The reaction Co* + F* + Hacac(g) → Co(acac)* + HF(g) at a top Co atom (originally bonded to 5 F) on CoF2(110) surface (cell area 1.25 nm²) was studied in RPBE//r2SCAN+rVV10 (remark: not checked against measurements; its electronic state is in doubt), where its ligand-uptake reaction energy equals 0.22 eV. Within r2SCAN+rVV10, the reaction Zr* + F* + SiBr4(g) → ZrBr* + SiFBr3(g) at the added Zr atom (originally bonded to 6 F) on β-ZrF4(100) with one added ZrF4 unit (cell area 1.54 nm²) (remark: not checked against measurements) is found to have a ligand-uptake reaction energy of -0.28 eV. Within rev-vdW-DF2//r2SCAN+rVV10, the reaction PdH* + Cl* + H2(g) → PdH2* + HCl(g) at a top Pd atom (originally bonded to 4 Cl) on α-PdCl2(110) (1.55 nm² cell) (remark: not checked against measurements; a state may be metastable) is found to have a ligand-uptake reaction energy of 0.78 eV. The reaction Cu* + Cl* + CH3SH(g) → Cu(SCH3)* + HCl(g) at a top Cu atom (originally bonded to 3 Cl) on CuCl(110) surface (cell area 1.60 nm²) was studied in HSE06-D3(BJ)//r2SCAN+rVV10 (remark: not checked against measurements; the whole slab distorted, so it may not be the real surface), where its ligand-uptake reaction energy equals -0.42 eV. Within HSE06-D3(BJ)//r2SCAN+rVV10, the reaction Ni(acnac)* + Cl* + Hacnac(g) → Ni(acnac)2* + HCl(g) (acnac = 4-iminopent-2-en-2-olate) at a top Ni atom (originally bonded to 5 Cl) on NiCl2(10-14) surface (cell area 1.44 nm²) (remark: not checked against measurements) is found to have a ligand-uptake reaction energy of 0.25 eV. Within rev-vdW-DF2//r2SCAN+rVV10, the reaction Al(CF3COO)* + F* + CF3COOH(g) → Al(CF3COO)2* + HF(g) at a top Al atom (originally bonded to 3 F and 3 O) on fluorinated α-Al2O3 (0001) surface with an F coverage of 10.2 nm⁻² (rebuilt surface, 1.37 nm² simulation cell) (remark: not checked against measurements; the surface has many rebuilt forms, and lower ones may exist) is found to have a ligand-uptake reaction energy of -0.20 eV. Within ωB97M-V//r2SCAN+rVV10, the reaction Ge* + Hhfac(g) → Ge(hfac)* + H* (on O) at a top Ge atom (originally bonded to 5 O) on pristine rutile GeO2(110) (cell area 1.43 nm²) (remark: not checked against measurements; sensitive to the slab's thickness) is found to have a ligand-uptake reaction energy of -2.64 eV. The reaction Si* + F* + H(Me2amd)(g) → Si(Me2amd)* + HF(g) (Me2amd = N,N'-dimethylacetamidinate) at a top Si atom (originally bonded to 3 N and 1 F) on β-Si3N4(0001) slab whose surface carries 6.0 F atoms and 6.0 NH species per nm² (cell area 1.50 nm²) was studied in r2SCAN+rVV10 (remark: not checked against measurements), where its ligand-uptake reaction energy equals 1.06 eV. Within ωB97M-V//r2SCAN+rVV10, the reaction Mg(OCH3)* + F* + Si(CH3)3(OCH3)(g) → Mg(OCH3)2* + SiF(CH3)3(g) at a top Mg atom (originally bonded to 5 F) on MgF2(110) (1.58 nm² cell) (remark: not checked against measurements; a state may be metastable) is found to have a ligand-uptake reaction energy of 0.14 eV. Within RPBE//r2SCAN+rVV10, the reaction TiH* + F* + SiH4(g) → TiH2* + SiH3F(g) at a top Ti atom (originally bonded to 4 O and 2 F) on anatase TiO2(101) after fluorination to 10.3 F nm⁻² (cell area 1.16 nm²) (remark: not checked against measurements; a state may be metastable) is found to have a ligand-uptake reaction energy of 0.54 eV. The reaction Sc(HCOO)* + F* + HCOOH(g) → Sc(HCOO)2* + HF(g) at a top Sc atom (originally bonded to 6 F) on ScF3(100) surface at a six-coordinate site (cell area 1.62 nm²) was studied in ωB97M-V//r2SCAN+rVV10 (remark: not checked against measurements), where its ligand-uptake reaction energy equals -0.19 eV. The reaction Ni* + F* + H(Me2amd)(g) → Ni(Me2amd)* + HF(g) (Me2amd = N,N'-dimethylacetamidinate) at a top Ni atom (originally bonded to 5 F) on NiF2(110) (1.20 nm² cell) was studied in RPBE//r2SCAN+rVV10 (remark: not checked against measurements), where its ligand-uptake reaction energy equals 0.09 eV. The reaction Zr(CH3COO)2* + F* + CH3COOH(g) → Zr(CH3COO)3* + HF(g) at a top Zr atom (originally bonded to 6 F) on ZrF4(100) in the β phase (cell area 1.54 nm²) was studied in ωB97M-V//r2SCAN+rVV10 (remark: not checked against measurements), where its ligand-uptake reaction energy equals -0.35 eV. The reaction Ca* + pyridine(g) → Ca(py)* (py = pyridine) at a top Ca atom (originally bonded to 7 F) on CaF2(111) (1.52 nm² cell) was studied in ωB97M-V//r2SCAN+rVV10 (remark: not checked against measurements), where its ligand-uptake reaction energy equals -0.68 eV. Within ωB97M-V//r2SCAN+rVV10, the reaction FeCl2* + F* + HCl(g) → FeCl3* + HF(g) at a top Fe atom (originally bonded to 5 F) on FeF3(01-12) at its fivefold site (1.33 nm² cell) (remark: not checked against measurements; a state may be metastable) is found to have a ligand-uptake reaction energy of 1.20 eV. Within RPBE//r2SCAN+rVV10, the reaction Ba(OCH3)* + F* + Si(CH3)3(OCH3)(g) → Ba(OCH3)2* + SiF(CH3)3(g) at a top Ba atom (originally bonded to 7 F) on BaF2(111) surface (cell area 1.48 nm²) (remark: not checked against measurements) is found to have a ligand-uptake reaction energy of 0.47 eV.